polar Pca2_1 HfO2(001) slab between the Ti faces of two TiN(111) electrodes shorted together, 8 cation planes thick, rock-salt TiN strained to fit the film, abrupt single-domain model, polarization counted from cubic fluorite, with 1/2 O added and 1/2 H added for each outermost cation at its top interface, polarized toward the top interface, planes counted from the interface that the polarization points away from
functional: r2SCAN+rVV10
remark: not checked against measurements
density of states at the Fermi level in cation plane 1: 0.24 per eV per cation
density of states at the Fermi level in cation plane 2: 0.010 per eV per cation
density of states at the Fermi level in cation plane 3: 0.0012 per eV per cation
density of states at the Fermi level in cation plane 4: 0.00010 per eV per cation
density of states at the Fermi level in cation plane 5: 7.1e-05 per eV per cation
density of states at the Fermi level in cation plane 6: 0.00072 per eV per cation

TiN/Al0.67Sc0.33N/TiN stack in short circuit ((0001)-oriented wurtzite film, Ti-terminated (111) electrodes), 8 cation planes thick, ordered alloy with zigzag chains of the rarer cation, rock-salt TiN strained to fit the film, abrupt single-domain model, with Nb in place of the metal of the electrode's first plane at its top interface, polarized away from the top interface, planes counted from the interface that the polarization points away from
functional: r2SCAN+rVV10
remark: not checked against measurements; the electrode is strained by up to 5.6%
density of states at the Fermi level in cation plane 1: 0.047 per eV per cation
density of states at the Fermi level in cation plane 2: 0.0057 per eV per cation
density of states at the Fermi level in cation plane 3: 0.00069 per eV per cation
density of states at the Fermi level in cation plane 4: 0.00010 per eV per cation
density of states at the Fermi level in cation plane 5: 0.00026 per eV per cation
density of states at the Fermi level in cation plane 6: 0.0013 per eV per cation

short-circuited Ru/wz-AlN/Ru heterostructure with all layers (0001)-oriented, 8 cation planes thick, hcp Ru strained to fit the film, abrupt single-domain model, with 1/3 H added for each outermost cation at its top interface, polarized away from the top interface, planes counted from the interface that the polarization points away from
functional: r2SCAN+rVV10
remark: not checked against measurements
density of states at the Fermi level in cation plane 1: 0.0074 per eV per cation
density of states at the Fermi level in cation plane 2: 0.00059 per eV per cation
density of states at the Fermi level in cation plane 3: 6.6e-05 per eV per cation
density of states at the Fermi level in cation plane 4: 1.4e-05 per eV per cation
density of states at the Fermi level in cation plane 5: 2.8e-05 per eV per cation
density of states at the Fermi level in cation plane 6: 0.00036 per eV per cation

polar Pca2_1 Hf0.5Zr0.5O2(001) slab between the Ti faces of two TiN(111) electrodes shorted together, 8 cation planes thick, ordered alloy, rock-salt TiN strained to fit the film, abrupt single-domain model, polarization counted from cubic fluorite, polarized from bottom to top, with one added O atom between cation planes 3 and 4 from the bottom, one per 79 Å², neutral cell, planes counted from the interface that the polarization points away from
functional: r2SCAN+rVV10
remark: not checked against measurements; the film became distorted at an interface
density of states at the Fermi level in cation plane 1: 0.19 per eV per cation
density of states at the Fermi level in cation plane 2: 0.0078 per eV per cation
density of states at the Fermi level in cation plane 3: 0.00078 per eV per cation
density of states at the Fermi level in cation plane 4: 8.5e-05 per eV per cation
density of states at the Fermi level in cation plane 5: 0.00026 per eV per cation
density of states at the Fermi level in cation plane 6: 0.0054 per eV per cation